{"compound": "silicon cluster Si(SiH₃)₂F-H: Si-H cleavage by aqueous OH⁻ with N(CH₃)₄⁺", "system": "1 M pre-complexed etchant, +3 explicit H2O, associative route, alternative to the lowest route found", "method": "r²SCAN-D4/SMD//B3LYP-D4", "remark": "this method missed its lab check; rough, as a constrained structure stands in for a saddle", "Δ‡G at 25 °C (greatest increase from the reactants or any preceding local minimum) [kJ mol⁻¹]": 42.3}
{"compound": "aqueous reaction of water with the GeO₂ model cluster Ge(OH)₃-OGe(OH)₃ that breaks the Ge–O bond", "system": "microsolvated by 2 additional waters, in pure water, associative channel", "method": "PBE0-D3(BJ)/SMD//B3LYP-D4", "remark": "this method missed its lab check", "Δ‡G at 25 °C (greatest increase from the reactants or any preceding local minimum) [kJ mol⁻¹]": 54.5, "log10 of the per-bond transition state theory rate in s⁻¹ at 25 °C in pure H2O": 3.2}
{"compound": "the aqueous cleavage of the Ge-Ge bond of GeH2(GeH3)-GeH3 (a cluster model of germanium) by F⁻", "system": "2 further explicit waters, etchant at 1 mol/L, direct path with no adduct", "method": "ωB97M-V/SMD//B3LYP-D4", "remark": "this method missed its lab check; ωB97M-V's barriers for Ge and SiGe are far above those from measured etch rates", "Δ‡G at 25 °C (greatest increase from the reactants or any preceding local minimum) [kJ mol⁻¹]": 141.9, "log10 of the Eyring rate constant per bond (s⁻¹) at 25 °C and 1 M etchant": -12.1, "per-bond log_10(k_TST/L mol⁻¹ s⁻¹) at 25 °C in the dilute limit": -12.1}
{"compound": "the aqueous cleavage of the Si-N bond of SiF3-N(SiH3)2 (a cluster model of silicon nitride) by HF", "system": "6 further explicit waters, etchant at 1 mol/L, an alternative to the lowest path found, associative path", "method": "r²SCAN-D4/SMD//B3LYP-D4", "remark": "this method missed its lab check; rough, as a constrained structure stands in for a saddle; ωB97M-V's Si-N barriers are far below those from measured etch rates", "Δ‡G at 25 °C (greatest increase from the reactants or any preceding local minimum) [kJ mol⁻¹]": 37.0}
{"compound": "the aqueous cleavage of the Sn-O bond of Sn(OH)3-OIn(OH)2(H2O) (a cluster model of an oxide of In, Ga, Zn or Sn, such as IGZO or ITO) by water", "system": "3 further explicit waters, in pure water, hydrolysis", "method": "ωB97M-V/SMD//B3LYP-D4", "remark": "this method missed its lab check; the metal has fewer neighbors than in many solids, so may react far more easily than its film; the metal may hold too few waters; ωB97M-V's barriers on metals are below measured ones; forms with a further bridge, which can be much lower, were left out", "Δ‡G at 25 °C (greatest increase from the reactants or any preceding local minimum) [kJ mol⁻¹]": 43.1, "log10 of the per-bond transition state theory rate in s⁻¹ at 25 °C in pure H2O": 5.2}
{"compound": "the aqueous cleavage of the Si-Ge bond of Si(GeH3)2(OH)-GeH3 (a cluster model of SiGe) by HF with H3O⁺", "system": "3 further explicit waters, etchant at 1 mol/L, its parts already together, associative path", "method": "PBE0-D3(BJ)/SMD//B3LYP-D4", "remark": "this method missed its lab check; ωB97M-V's barriers for Ge and SiGe are far above those from measured etch rates", "Δ‡G at 25 °C (greatest increase from the reactants or any preceding local minimum) [kJ mol⁻¹]": 109.9, "common logarithm of the transition-state theory (TST) rate per bond per second with 1 molar pre-associated etchant at 25 °C": -6.5}
{"compound": "the aqueous cleavage of the Si-N bond of Si(CH3)(OH)2-NHSiH3 (a cluster model of SiCN) by H2PO4⁻", "system": "3 further explicit waters, etchant at 1 mol/L, associative path", "method": "LC-ωPBE-D3(BJ)/SMD//B3LYP-D4", "remark": "this method missed its lab check; ωB97M-V's Si-N barriers are far below those from measured etch rates", "Δ‡G at 25 °C (greatest increase from the reactants or any preceding local minimum) [kJ mol⁻¹]": 65.3, "log10 of the Eyring rate constant per bond (s⁻¹) at 25 °C and 1 M etchant": 1.4}
{"compound": "Si-Si scission by F⁻(aq) (Si model cluster: Si(OH)₃-SiH₂F)", "system": "microsolvated by 3 extra waters, 1 mol/L etchant, associative route", "method": "ωB97M-V/C-PCM//B3LYP-D4", "remark": "this method missed its lab check", "Δ‡G at 25 °C (greatest increase from the reactants or any preceding local minimum) [kJ mol⁻¹]": 37.5, "log10 of the Eyring rate constant per bond (s⁻¹) at 25 °C and 1 M etchant": 6.2}
{"compound": "the aqueous cleavage of the Si-Cl bond of Si(SiH3)3-Cl (a cluster model of silicon after a halogen's etch) by OH⁻", "system": "3 further explicit waters, etchant at 1 mol/L, direct path with no adduct", "method": "PBE0-D3(BJ)/SMD//B3LYP-D4", "remark": "this method missed its lab check", "Δ‡G at 25 °C (greatest increase from the reactants or any preceding local minimum) [kJ mol⁻¹]": 38.6, "log10 of the Eyring rate constant per bond (s⁻¹) at 25 °C and 1 M etchant": 6.0}
{"compound": "aqueous reaction of water with the SiGe model cluster Si(GeH₃)₃-OH that breaks the Si–O bond", "system": "microsolvated by 3 additional waters, in pure water, associative channel", "method": "LC-ωPBE-D3(BJ)/SMD//B3LYP-D4", "remark": "this method missed its lab check", "Δ‡G at 25 °C (greatest increase from the reactants or any preceding local minimum) [kJ mol⁻¹]": 90.6, "log10 of the per-bond transition state theory rate in s⁻¹ at 25 °C in pure H2O": -3.1}
{"compound": "Si-Si scission by F⁻(aq) (Si model cluster: Si(SiH₃)F₂-SiH₃)", "system": "1 explicit waters beyond the reactants, c(etchant) = 1 mol/L, associative", "method": "PBE0-D3(BJ)/SMD//B3LYP-D4", "remark": "this method missed its lab check; rough, as its top isn't a saddle; with so few waters the barrier may be far off", "Δ‡G at 25 °C (greatest increase from the reactants or any preceding local minimum) [kJ mol⁻¹]": 67.7, "log10 of the Eyring rate constant per bond (s⁻¹) at 25 °C and 1 M etchant": 0.9}
{"compound": "Si-O bond breaking in silicon oxynitride (modeled by the cluster Si(OH)₃-OSi(NH₂)₃) by H2O with assistance from H₃PO₄ in aqueous solution", "system": "microsolvated by 3 extra waters, 1 mol/L etchant, associative route", "method": "LC-ωPBE-D3(BJ)/SMD//B3LYP-D4", "remark": "this method missed its lab check", "Δ‡G at 25 °C (greatest increase from the reactants or any preceding local minimum) [kJ mol⁻¹]": 81.2, "log10 of the Eyring rate constant per bond (s⁻¹) at 25 °C and 1 M etchant": -1.4}